DFT results

[hybrid DFT (HSE06)] Ba2AlNbO6 (Fm-3m, No. 225): energy of formation = -3.09 eV per atom
[DFT (LDA)] CrFe2Ru (I4/mmm, No. 139) (remark: doubtful: it includes the strain energy of another functional's geometry): energy of formation = 0.02 eV per atom
[DFT (LDA)] Re6CoNi (P-6m2, No. 187) (remark: doubtful: it includes the strain energy of another functional's geometry): energy of formation = 0.06 eV per atom
[MACE-MPA-0 (machine-learned potential)] V2Ru (P-3m1, No. 164): energy of formation = -0.29 eV per atom
[BEEF-vdW] Co5Al6 (Immm, No. 71): energy of formation = -0.53 eV per atom
[r²SCAN+SOC] NbRu5Ge4 (P4/mmm) (remark: doubtful: it includes the strain energy of another functional's geometry): energy of formation = -0.24 eV per atom
[DFT (r2SCAN)] Mn2V3AlS8 (R-3m, No. 166): energy of formation = -1.21 eV per atom
[r²SCAN+rVV10] CO2 phase III (remark: doubtful: it includes the strain energy of another functional's geometry): energy of formation = -1.35 eV per atom
[DFT-PBEsol] Fe5Zn2Si (Cmmm, No. 65) (remark: not the ground state): energy of formation = -0.11 eV per atom
[DFT (LDA)] Sr6In2O (Fm-3m, No. 225) (remark: doubtful: it includes the strain energy of another functional's geometry): energy of formation = -0.89 eV per atom
[RPA@r²SCAN] KGaC2O6 (R-3, No. 148): energy of formation = -1.77 eV per atom
[PET-OMat-S (machine-learned potential)] TiTcPtAl (F-43m): energy of formation = -0.83 eV per atom
[DFT-PBEsol] DyInSe2 (R-3m, No. 166): energy of formation = -1.25 eV per atom
[AM05] CrSn2 (P6222, No. 180) (remark: doubtful: it includes the strain energy of another functional's geometry): energy of formation = 0.40 eV per atom
[rVV10] ordered GeS0.5Se1.5 (Cm, No. 8): energy of formation = -0.21 eV per atom
[DFT (r2SCAN)] LuPt3Ge (P4mm): energy of formation = -0.95 eV per atom
[SevenNet-0 (machine-learned potential)] ordered Hg0.5Cd0.5S0.5Te0.5 (R3m, No. 160): energy of formation = -0.30 eV per atom
[DFT (r2SCAN)] Ru6CoAg (Pm-3): energy of formation = 0.59 eV per atom
[DFT (r2SCAN)] ordered In0.25Ga0.75P0.25As0.75 (P3m1, No. 156): energy of formation = -0.40 eV per atom
[PET-OMat-S (machine-learned potential)] SeS2 (P-3m1, No. 164) (remark: doubtful: it includes the strain energy of another functional's geometry): energy of formation = 0.32 eV per atom
[DFT (r2SCAN)] ordered Sr2Au2As0.5P0.5Bi (P3m1, No. 156): energy of formation = -0.90 eV per atom
[DFT (r2SCAN)] In6AsSb5 (Pmmm, No. 47): energy of formation = 0.13 eV per atom
[DFT (LDA)] Ti3Fe2Pd (P4/mmm): energy of formation = -0.55 eV per atom
[DFT (r2SCAN)] Y2Pt10Zn3Ga (Amm2, No. 38): energy of formation = -0.85 eV per atom